First-principles data

orthorhombic TiWSi [Pnma] by r2SCAN => lattice parameter a 6.713 Å, cell parameter along the b axis 3.362 Å, cell length c 8.060 Å, ρ 9.484 g/cm3, average distance from each atom to its closest neighbor 2.518 Å, smallest interatomic separation 2.476 Å